Computed values

Crystal; Case; Theory; Remark; Result
the aqueous oxidation of the Si-Si bond of Si(SiH3)F2-SiH3 (a cluster model of silicon) by Cl2; 3 further explicit waters, etchant at 1 mol/L, multistep oxidation; DLPNO-CCSD(T)/CBS//B3LYP-D4 plus ωB97M-V/SMD solvation; "this method missed its lab check; the change with temperature is unreliable"; common logarithm of the transition-state theory (TST) rate per bond per second in 1 molar etchant at 80 °C -0.9
Ga-As hydrolysis step in acidic wet etching of GaAs (modeled by the Ga(OH)2(H2O)-AsH2 cluster) with aqueous H3O⁺; hydrolytic pathway, 1 M etchant, 3 added explicit waters; r2SCAN-D4/SMD//B3LYP-D4; "this method missed its lab check; the change with temperature is unreliable; the metal has fewer neighbors than in many solids, so may react far more easily than its film; the metal may hold too few waters; ωB97M-V's barriers on metals are below measured ones"; "common logarithm of the transition-state theory (TST) rate per bond per second in 1 molar etchant at 80 °C 3.9; common logarithm of the transition-state theory (TST) rate per bond per second in 1 molar etchant at 160 °C 4.0"
hydrolytic breaking of the Si-Si bond by aqueous acid (H3O⁺) in silicon modeled as the cluster SiH(SiH3)(OH)-SiH3; 1 M etchant, 3 more waters treated explicitly, associative channel; r2SCAN-D4/SMD//B3LYP-D4; "this method missed its lab check; the change with temperature is unreliable; probably too high, as the hydronium must stay beside the bond"; "common logarithm of the transition-state theory (TST) rate per bond per second in 1 molar etchant at 80 °C -11.0; common logarithm of the transition-state theory (TST) rate per bond per second in 1 molar etchant at 160 °C -8.6"
breaking of the Ge-O bond in a cluster model of SiGe oxide, Ge(OH)3-OSiH3, on reaction with NH3 in the aqueous phase; 1 M etchant, 3 more waters treated explicitly, associative channel; r2SCAN-D4/SMD//B3LYP-D4; "this method missed its lab check; the change with temperature is unreliable"; common logarithm of the transition-state theory (TST) rate per bond per second in 1 molar etchant at 80 °C 3.8
Nb–O bond cleavage in NbO(OH)2-ONbO(OH)2 (a cluster model of Nb2O5) by F⁻ in aqueous solution; pathway with the entering group first bound to the metal, at 1 M etchant with 3 more explicit waters; ωB97M-V/C-PCM//B3LYP-D4; "this method missed its lab check; the change with temperature is unreliable; the metal has fewer neighbors than in many solids, so may react far more easily than its film; the metal may hold too few waters; ωB97M-V's barriers on metals are below measured ones; forms with a further bridge, which can be much lower, were left out"; common logarithm of the transition-state theory (TST) rate per bond per second in 1 molar etchant at 80 °C 2.9
the aqueous cleavage of the Ge-H bond of GeH(GeH3)F-H (a cluster model of germanium) by HF; 3 further explicit waters, etchant at 1 mol/L, associative path; r2SCAN-D4/SMD//B3LYP-D4; "this method missed its lab check; the change with temperature is unreliable; ωB97M-V's barriers for Ge and SiGe are far above those from measured etch rates"; common logarithm of the transition-state theory (TST) rate per bond per second in 1 molar etchant at 80 °C -4.1
breaking of the Si-N bond by F⁻(aq) in silicon nitride modeled as the cluster SiF3-NHSiH3; 1 M etchant, 3 more waters treated explicitly, associative channel; r2SCAN-D4/SMD//B3LYP-D4; "this method missed its lab check; the change with temperature is unreliable; ωB97M-V's Si-N barriers are far below those from measured etch rates"; common logarithm of the transition-state theory (TST) rate per bond per second in 1 molar etchant at 80 °C 7.5
Si–O bond scission by water in the low-k SiOCH cluster model Si(CH3)2(OH)–OSi(OH)3 under aqueous conditions; associative mechanism, in pure water, 3 extra water molecules treated explicitly; ωB97M-V/C-PCM//B3LYP-D4; "this method missed its lab check; the change with temperature is unreliable"; "log10(k_Eyring/s⁻¹) per bond at 80 °C in pure water -9.3; log10(k_Eyring/s⁻¹) per bond at 160 °C in pure water -7.0"
the aqueous cleavage of the As-O bond of As(OH)2-OAs(OH)2 (a cluster model of the native oxide of a III-V compound of As) by HF2⁻; 3 further explicit waters, etchant at 1 mol/L, direct path with no adduct; LC-ωPBE-D3(BJ)/SMD//B3LYP-D4; "this method missed its lab check; the change with temperature is unreliable"; common logarithm of the transition-state theory (TST) rate per bond per second in 1 molar etchant at 80 °C 1.5
aqueous Si–N bond cleavage in Si(NHSiH3)2(OH)-NHSiH3 (Si3N4 cluster model) by H2O with the assistance of HF; 1 M etchant, 3 more waters treated explicitly, associative channel; LC-ωPBE-D3(BJ)/SMD//B3LYP-D4; "this method missed its lab check; the change with temperature is unreliable; ωB97M-V's Si-N barriers are far below those from measured etch rates"; common logarithm of the transition-state theory (TST) rate per bond per second in 1 molar etchant at 80 °C 1.5
oxidation of the Si–Ge bond in Si(OSiH3)3-GeH3 (a cluster model of native-oxide-covered SiGe) by aqueous H2O2; 3 additional explicit water molecules, 1 M etchant, stepwise oxidation; LC-ωPBE-D3(BJ)/SMD//B3LYP-D4; "this method missed its lab check; the change with temperature is unreliable; ωB97M-V's barriers for Ge and SiGe are far above those from measured etch rates"; common logarithm of the transition-state theory (TST) rate per bond per second in 1 molar etchant at 80 °C -6.0
the aqueous cleavage of the Si-O bond of SiH2(SiH3)-OH (a cluster model of silicon) by F⁻; 3 further explicit waters, etchant at 1 mol/L, associative path; ωB97M-V/C-PCM//B3LYP-D4; "this method missed its lab check; the change with temperature is unreliable; rough, as its top isn't a saddle"; common logarithm of the transition-state theory (TST) rate per bond per second in 1 molar etchant at 80 °C -1.2
the aqueous cleavage of the Si-C bond of Si(OSiH3)3-CH3 (a cluster model of a low-k organosilicate) by water (helped by ethylenediamine); 3 further explicit waters, etchant at 1 mol/L, associative path; LC-ωPBE-D3(BJ)/SMD//B3LYP-D4; "this method missed its lab check; the change with temperature is unreliable"; common logarithm of the transition-state theory (TST) rate per bond per second in 1 molar etchant at 80 °C -12.5
the aqueous cleavage of the Sn-O bond of Sn(OH)3-OZn(OH)(H2O)2 (a cluster model of an oxide of In, Ga, Zn or Sn, such as IGZO or ITO) by OH⁻; 3 further explicit waters, etchant at 1 mol/L, hydrolysis; PBE0-D3(BJ)/SMD//B3LYP-D4; "this method missed its lab check; the change with temperature is unreliable; the metal has fewer neighbors than in many solids, so may react far more easily than its film; the metal may hold too few waters; ωB97M-V's barriers on metals are below measured ones; forms with a further bridge, which can be much lower, were left out"; common logarithm of the transition-state theory (TST) rate per bond per second in 1 molar etchant at 80 °C 5.4
aqueous cleavage of the Si-F bond of Si(OH)3-F by HO2⁻ (keeping its O-O bond); 1 M etchant, 3 more waters treated explicitly, associative channel; LC-ωPBE-D3(BJ)/SMD//B3LYP-D4; "this method missed its lab check; the change with temperature is unreliable"; common logarithm of the transition-state theory (TST) rate per bond per second in 1 molar etchant at 80 °C 7.7
tin–oxygen bond rupture by the combined action of HF and H3O⁺ in water for the Sn(OH)3–OSi(OH)3 cluster representing tin silicate; reactants plus 3 explicit H2O, preformed etchant complex conc. 1 M, incoming group attaches to the metal first; ωB97M-V/C-PCM//B3LYP-D4; "this method missed its lab check; the change with temperature is unreliable; the metal has fewer neighbors than in many solids, so may react far more easily than its film; the metal may hold too few waters; ωB97M-V's barriers on metals are below measured ones; forms with a further bridge, which can be much lower, were left out"; log₁₀(k_TST/s⁻¹) per bond (80 °C, [preassociated etchant] = 1 M) -0.7
HF-induced Si–Si bond scission in the silicon model cluster Si(SiH3)F2–SiH3 in the aqueous phase; 1 M etchant, 2 more waters treated explicitly, associative channel; ωB97M-V/C-PCM//B3LYP-D4; "this method missed its lab check; the change with temperature is unreliable"; common logarithm of the transition-state theory (TST) rate per bond per second in 1 molar etchant at 80 °C -4.5
Si–Si bond oxidation in Si(OH)F2-SiH3 (Si cluster model) by aqueous HO2⁻; 3 additional explicit water molecules, 1 M etchant, stepwise oxidation; DLPNO-CCSD(T)/CBS//B3LYP-D4 plus ωB97M-V/SMD solvation; "this method missed its lab check; the change with temperature is unreliable"; common logarithm of the transition-state theory (TST) rate per bond per second in 1 molar etchant at 80 °C 6.5
NH2O⁻-mediated Si–O bond scission in the SiO2 model cluster Si(OSiH3)F2-OSiH3 in water; 1 M etchant, 3 more waters treated explicitly, associative channel; ωB97M-V/C-PCM//B3LYP-D4; "this method missed its lab check; the change with temperature is unreliable"; common logarithm of the transition-state theory (TST) rate per bond per second in 1 molar etchant at 80 °C 1.4
the aqueous cleavage of the Ge-Si bond of Ge(OSiH3)(SiH3)2-SiH3 (a cluster model of SiGe under its native oxide) by OH⁻; 3 further explicit waters, etchant at 1 mol/L, associative path; r2SCAN-D4/SMD//B3LYP-D4; "this method missed its lab check; the change with temperature is unreliable; rough, as its top isn't a saddle; ωB97M-V's barriers for Ge and SiGe are far above those from measured etch rates"; common logarithm of the transition-state theory (TST) rate per bond per second in 1 molar etchant at 80 °C -4.3
HF2⁻-mediated Si–N bond scission in the SiBN model cluster Si(OH)3-NHBH2 in water; 1 M etchant, 3 more waters treated explicitly, associative channel; LC-ωPBE-D3(BJ)/SMD//B3LYP-D4; "this method missed its lab check; the change with temperature is unreliable; ωB97M-V's Si-N barriers are far below those from measured etch rates"; common logarithm of the transition-state theory (TST) rate per bond per second in 1 molar etchant at 80 °C 0.3
the aqueous cleavage of the Ge-Ge bond of Ge(GeH3)(OH)2-GeH3 (a cluster model of germanium) by water (helped by HF); 3 further explicit waters, etchant at 1 mol/L, direct path with no adduct; ωB97M-V/C-PCM//B3LYP-D4; "this method missed its lab check; the change with temperature is unreliable; ωB97M-V's barriers for Ge and SiGe are far above those from measured etch rates"; common logarithm of the transition-state theory (TST) rate per bond per second in 1 molar etchant at 80 °C -13.6
reaction of the SiO2 model cluster Si(OH)2F-OSiH3 with two molecules of HF in water that breaks the Si–O bond; associative reaction path, 1 M etchant as a preformed complex, 3 added explicit waters; PBE0-D3(BJ)/SMD//B3LYP-D4; "this method missed its lab check; the change with temperature is unreliable"; log₁₀(k_TST/s⁻¹) per bond (80 °C, [preassociated etchant] = 1 M) 4.0
reaction of HF with Ge(OH)3–SiH3 (model compound for SiGe) that cleaves the Ge–Si linkage in aqueous solution; 1 M etchant, 3 more waters treated explicitly, associative channel; ωB97M-V/C-PCM//B3LYP-D4; "this method missed its lab check; the change with temperature is unreliable; ωB97M-V's barriers for Ge and SiGe are far above those from measured etch rates"; common logarithm of the transition-state theory (TST) rate per bond per second in 1 molar etchant at 80 °C -15.7